formula & space group & system & theory & result \\
\hline
Ga$_{3}$RhSc$_{3}$Si$_{2}$ (10$\bar{1}$0) & P$\bar{6}$2m & t$_{film}$ = 11.3 Å & DFT-r2SCAN & mean distance to the nearest neighbour 2.586 Å; distance between the film's outermost nuclei 10.07 Å; shortest distance between two atoms 2.507 Å \\
CsNaZnS2 & - & (001) film, about 8 Å thick (on the ordered crystal's own axes), with Te for the outermost S & DFT-PBEsol & mean distance to the nearest neighbour 2.648 Å; height between the outermost atoms 8.278 Å; distance from a replaced site to the nearest atom of the rest of the film 2.478 Å \\
LiVF4 & Cmmm & (010) surface, 10.0 Å film & DFT-PBEsol & mean distance to the nearest neighbour 1.932 Å; distance between the film's outermost nuclei 9.235 Å; shortest distance between two atoms 1.885 Å \\
IrTaO$_{4}$ (001) & C2/m & t$_{film}$ = 12.7 Å & DFT-HSE06 & mean distance to the nearest neighbour 1.908 Å; distance between the film's outermost nuclei 10.86 Å; shortest distance between two atoms 1.767 Å \\